Simulation summary

- reaction OH* → H* + O* on Co/Si-terminated CoSi(100) precovered with 15.4 Si per nm², simulation cell of 1.17 nm² in the surface plane: RPBE//rev-vdW-DF2 (remark: the surface itself rearranges; the barrier may be too high, as the path starts above the reactants' lowest state) forward activation barrier from the adsorbed reactant 1.47 eV
- acac transfer from adsorbed Al(acac)(CH3)2 to the Al/Ir-terminated IrAl(110) surface to leave adsorbed Al(CH3)2, acac: acetylacetonate: r2SCAN+rVV10//rev-vdW-DF2 (remark: the same calculation in rev-vdW-DF2 missed its lab check; a bond is so stretched that an adsorbate may be little more than its pieces; the saddle has no imaginary mode on a rigid slab; the barrier may be far too high, as the path may not begin at the reactant's lowest pose; DFT didn't follow the whole path) forward activation barrier from the adsorbed reactant 1.36 eV
- CH3C(O)NCH2* → CH3C(O)NCH* + H* on Ru(0001): r2SCAN+rVV10//rev-vdW-DF2 (remark: the same calculation in rev-vdW-DF2 missed its lab check) forward activation barrier from the adsorbed reactant 0.46 eV, TS energy vs. gas-phase reactant -2.81 eV
- SiHOH(ads) → SiOH(ads) + H(ads) on Si-terminated tetragonal MoSi2(112): optB88-vdW//rev-vdW-DF2 (remark: the same calculation in rev-vdW-DF2 missed its lab check) forward activation barrier from the adsorbed reactant 0.76 eV
- SiF2_ads → SiF_ads + F_ads on silicon-terminated Mo3Si(110): r2SCAN+rVV10//rev-vdW-DF2 (remark: the same calculation in rev-vdW-DF2 missed its lab check) forward activation barrier from the adsorbed reactant 0.65 eV, TS energy vs. gas-phase reactant -1.66 eV
- CHC(ads) → C2(ads) + H(ads) on Ni-terminated δ-Ni2Si(100) (axes b < a < c): optB88-vdW//rev-vdW-DF2 (remark: the same calculation in rev-vdW-DF2 missed its lab check) forward activation barrier from the adsorbed reactant 0.99 eV
- the reaction CHC* → CH* + C* on Al/Ni-terminated NiAl(110): rev-vdW-DF2 (remark: this method missed its lab check; the saddle has no imaginary mode on a rigid slab) forward activation barrier from the adsorbed reactant 1.48 eV
- CH3OH* → CH3O* + H* on Mo(110): optB88-vdW//rev-vdW-DF2 (remark: the same calculation in rev-vdW-DF2 missed its lab check) forward activation barrier from the adsorbed reactant 0.28 eV, TS energy vs. gas-phase reactant -0.59 eV
- decomposition of adsorbed Al(CH2CHCH2)(CH3)2 to adsorbed Al(CH2CHCH2)(CH3) and adsorbed CH3 on Al/Co-terminated CoAl(110): optB88-vdW//rev-vdW-DF2 (remark: the same calculation in rev-vdW-DF2 missed its lab check; a bond is so stretched that an adsorbate may be little more than its pieces; the path may not begin at the reactant's pose) forward activation barrier from the adsorbed reactant 0.43 eV
- reaction ring-C6* → chain-C6* on Al-terminated θ-CuAl2(001), chain-C6: a chain of bare carbon atoms, ring-C6: a ring of bare carbon atoms: rev-vdW-DF2 (remark: this method missed its lab check; the surface itself rearranges) forward activation barrier from the adsorbed reactant 1.25 eV
- reaction Mo(CO)* → Mo* + CO* on Mo/N-terminated β-Mo2N(001): r2SCAN+rVV10//rev-vdW-DF2 (remark: the same calculation in rev-vdW-DF2 missed its lab check; an earlier saddle may be higher) forward activation barrier from the adsorbed reactant 0.58 eV
- Si3H8_ads → SiH3SiH2_ads + SiH3_ads step on the Ru/Si-terminated surface of CsCl-type RuSi(110): r2SCAN+rVV10//rev-vdW-DF2 (remark: the same calculation in rev-vdW-DF2 missed its lab check; an adsorbate has partly split; the barrier may be too low, as DFT didn't follow the whole path; it probably has a faster way to split) forward activation barrier from the adsorbed reactant 1.36 eV